Calculated properties

Compound  Space group  System  Theory  Remark  Result  measured
W₂CaBaO₈  I-4m2  -  PET-OMAD-S (machine-learned potential)  -  lowest zone-center optical phonon frequency (negative if imaginary) -47.22 cm-1  -
LN-type zinc metatitanate  -  uniaxial strain ε = -3% along [0001]  r²SCAN+D3(BJ)-ATM  -  calculated lowest direct bandgap 3.341 eV  unstrained ZnTiO3 (R-3): band gap = 3.06 eV
BiMgSbF₈  Cm  -  LDA  doubtful: it includes the strain energy of another functional's geometry  E_form -2.9 eV/atom  -
Pd₂HfTe₆  R-3  -  BEEF-vdW  -  E_form -0.4 eV/atom  -
CuCd₂Ti₆  Fmmm  -  optPBE-vdW  doubtful: the cell and its end members may not have kept one structure  ΔE_mix vs. I4/mmm Ti₂Cd and I4/mmm Ti₂Cu 35.12 meV/atom  -
Al₂Cd₂CaSe₆  P1  -  PBEsol  -  lowest zone-center optical phonon frequency (negative if imaginary) 39.19 cm-1; average ε∞ 5.995; direction-averaged n(0) 2.449  -
Li₂BaSe₂  I4/mmm  -  PBEsol  -  direction-averaged n(0) 2.431  -
InYLiCa  F-43m  -  HSE12s+SOC  -  density of electronic states g(E) within roughly 0.2 eV on either side of the Fermi level 0.520 states/eV per atom; mean Fermi velocity ⟨vF⟩ 4.438 10⁵ m/s; polycrystalline shear modulus in the Voigt-Reuss-Hill approximation 29.32 GPa; isotropic Young's modulus in the Voigt–Reuss–Hill (VRH) scheme 70.40 GPa; single-crystal elastic constant C11 64.36 GPa; single-crystal elastic constant C12 26.60 GPa  -
Al5P4As  I-4m2  -  MS-B86bl  -  V/N 21 Å^3/atom  -
wurtzite ZnS  P63mc  +2.4% uniaxial strain along [11-20]  HSE06  -  calculated bandgap 3.2 eV  unstrained ZnS (2H, P63mc): band gap = 3.91 eV (2 K, gap at Gamma)
MgCdTe2  R3m  -3% uniaxial strain along [0001]  BEEF-vdW  -  strain energy Es 4.522 meV/atom; applied uniaxial stress (σ > 0 for tension) -1.271 GPa  -
ordered FrBr₀.₇₅I₀.₂₅  Cmmm  -  r²SCAN+SOC  -  CBM effective mass 0.34 m₀  -